formula & symmetry & method & result \\
\hline
BaErO$_{6}$SrTa & Cm & r2SCAN+rVV10 & volume 14.3 A^3/atom \\
(021) BaGe$_{3}$Hf$_{4}$O$_{16}$Rb$_{2}$ surface & Cm & DFT-r2SCAN & surface energy γ 0.70 J/m2 \\
AgHgCdInS4 & I-4 & DFT-HSE06 & HSE06 maximum zone-center phonon frequency without the non-analytical term correction 313 cm-1; IR intensity of the strongest mode (HSE06) 1011 km/mol per formula unit; strongest IR line intensity normalized to the sum of all IR intensities, calculated with HSE06 42 %; frequency ω of the mode with the highest IR intensity at the HSE06 level 209 cm-1 \\
CY & C2/m & DFT-r2SCAN & elastic shear modulus 23 GPa; modulus of elasticity in tension 61 GPa \\